First-principles data

When CO adsorbed on amorphous SiO2 with 4.1 OH per nm² (coverage 0.69 per nm², intact) is calculated with rev-vdW-DF2//r2SCAN+rVV10 (remark: the same calculation in r2SCAN+rVV10 missed its lab check; one small patch, and a learned potential made the glass; the surface is metastable, as it has a lower form), the energy of adsorption, negative when adsorption is favorable is -0.31 eV.
We ran r2SCAN+rVV10 on Ta(NtBu)(NEt2)3 adsorbed on Si(100)-(2×1), with one OH and one H on each dimer, and every OH on the same side of the row (coverage 0.42 per nm², intact) (remark: not checked against measurements; at best metastable, as a reacted form is lower in r2SCAN+rVV10) and found that its energy of adsorption, negative when adsorption is favorable is -1.08 eV.